Formula, Space group, Method, Valence-band spin splitting Δv [meV], Valence-band spin-splitting constant [eV Å], Conduction-band spin splitting [meV], Conduction-band spin-splitting coefficient α [eV Å]
K7O2I2Cl, I4/mmm, r2SCAN+SOC, 0.00, 0.00, 0.00, 0.00